Simulation summary

According to r²SCAN, tetragonal O<sub>5</sub>Sb<sub>5</sub>Sm<sub>9</sub> (P4/n) has a hyperbolic spectral bandwidth Δ(ħω) of 0.30 eV and an average interband contribution to Im(ε) in the 800–2500 nm range of 2.7. At the r²SCAN level, orthorhombic CaRhSr (Pmma) shows a calculated energy gap of 0.0 eV. According to r²SCAN+U, trigonal Ba<sub>3</sub>CaO<sub>9</sub>U<sub>2</sub> (P-3m1) has an E_above_hull of 0.0 meV atom⁻¹ and a density ρ of 7.05 g/cm^3. At the r²SCAN+rVV10 level, C8H10BrN3O2 (Cc) shows a Br-site V<sub>zz</sub> of -4.62 ×10²¹ V/m², a η<sub>Q</sub>(Br) of 0.44, a magnitude of C<sub>Q</sub>(Br) of 34.5 MHz and a frequency of the uppermost Br NQR line of 17.8 MHz.